Within DFT-HSE06, the GaZn8Ag2(100) surface [No. 12] (t_film = 20.1 Å) (remark: doubtful: it includes the strain energy of another functional's geometry) is found to have an E_surf of 0.94 J/m2.
In(Ga) in Ga4Pd8Y [No. 12] (sublattice concentration 1/8) was studied in MACE-MPA-0 (machine-learned potential), where its ΔE_sub equals 0.76 eV.